Calculated properties

## rhombohedral GaSi$_2$As (R3m)
r2SCAN+rVV10 results
formation energy: -0.17 eV per atom

## orthorhombic Co$_6$Ge$_2$B (Amm2)
r2SCAN results
formation energy: -0.03 eV per atom

## orthorhombic RbAl$_7$O$_2$N$_6$ (Cmc2$_1$)
r2SCAN+rVV10 results
formation energy: -1.91 eV per atom

## orthorhombic tricalcium disilicate (Ima2)
r2SCAN results
formation energy: -3.31 eV per atom
measured: Ca3Si2O7 (P21/c): formation enthalpy = -946.7 kcal/mol, or -3.421 eV/atom

## monoclinic Ta$_6$Ru$_6$AsTe$_{23}$ (Cm)
r2SCAN results
formation energy: -0.40 eV per atom

## CaZnF4 (I41/a)
r2SCAN results
formation energy: -3.40 eV per atom

## LiFePO4 (Pnma)
HSE06 results
formation energy: -2.27 eV per atom
measured: formation enthalpy = -1616 kJ/mol, or -2.393 eV/atom (triphylite, 298 K)

## monoclinic titanium pyroarsenate (P2$_1$/c)
HSE06 results
formation energy: -1.82 eV per atom

## orthorhombic silver metasilicate (Cmc2$_1$)
HSE06+D3 results
formation energy: -1.44 eV per atom

## Ga2MoO6 (P42/mnm)
r2SCAN+U results
formation energy: -1.99 eV per atom

## trigonal Ta$_2$Au$_2$N (P$\bar{3}$m1)
r2SCAN results
formation energy: -0.49 eV per atom

## LiAlO2 (Pna21)
r2SCAN results
formation energy: -2.98 eV per atom
measured: LiAlO2 (phase not stated): formation enthalpy = -1190 kJ/mol, or -3.083 eV/atom (298 K)

## rhombohedral rubidium hexafluorotantalate(V) (R$\bar{3}$)
r2SCAN results
formation energy: -3.52 eV per atom

## tetragonal KNa$_2$Mg$_2$F$_7$ (I4/mmm)
r2SCAN+rVV10 results
formation energy: -3.44 eV per atom

## rhombohedral Ti$_3$Ge$_2$C$_2$ (R$\bar{3}$m)
r2SCAN results
formation energy: -0.70 eV per atom

## U3Zr6C7N2 (P-31m)
r2SCAN results
formation energy: -1.00 eV per atom

## monoclinic HfV$_{11}$O$_{30}$ (Pm)
r2SCAN+U results
formation energy: -2.33 eV per atom

## Ba32Y15AgO48F16 (Cm)
r2SCAN results
formation energy: -3.40 eV per atom

## tetragonal BaMn$_2$Co$_4$Ge$_2$ (P4/mmm)
r2SCAN results
formation energy: -0.17 eV per atom

## delta-molybdenum mononitride (P6$_3$mc)
r2SCAN results
formation energy: -0.52 eV per atom
measured: MoN (phase not stated): formation enthalpy = -70 kJ/mol

## tetragonal Ca$_3$V$_2$H$_4$Si$_2$O$_8$ (I4$_1$/acd)
r2SCAN results
formation energy: -2.33 eV per atom

## monoclinic Zr$_5$TiNi$_6$As$_5$P (P2$_1$/m)
r2SCAN results
formation energy: -0.97 eV per atom

## TaPt3 (Pmmn)
r2SCAN results
formation energy: -0.77 eV per atom

## Ta3CdP2S2 (P-6m2)
r2SCAN results
formation energy: -0.98 eV per atom

## tetragonal cadmium germanium nitride (I$\bar{4}$2d)
HSEsol results
formation energy: -0.08 eV per atom

## monoclinic BaSc$_8$As$_4$Se$_6$ (P2/m)
PBEsol results
formation energy: -1.65 eV per atom

## CoIr4Zn2SiB2 (P4/mbm)
r2SCAN results
formation energy: -0.37 eV per atom

## rhombohedral Zr$_4$Al$_3$Pb$_2$C$_5$ (R3m)
r2SCAN results
formation energy: -0.58 eV per atom

## monoclinic NbTe$_2$Se$_2$ (C2/c)
r2SCAN+rVV10 results
formation energy: -0.49 eV per atom

## tetragonal Ba$_{23}$AgW$_7$TcO$_{48}$ (I4mm)
r2SCANh results
formation energy: -2.78 eV per atom

## tetragonal ThPt$_{12}$ (I4/mmm)
PBEsol results
formation energy: -0.29 eV per atom

## cubic Cd$_6$HfO$_8$ (Fm$\bar{3}$m)
r2SCAN results
formation energy: -1.70 eV per atom